DFT results

formula, space group, theory, result
cesium tetrafluoroborate (CsBF4), P6_3mc, an optimally tuned hybrid (PBE-based), optimally tuned short-range exact-exchange fraction 48.7 %; WF spread Ω for the orbital used to tune the hybrid 1.49 Å²
rubidium chromium fluoride Rb2CrF5, P4/mmm, r2SCAN+U, E_form -3.12 eV per atom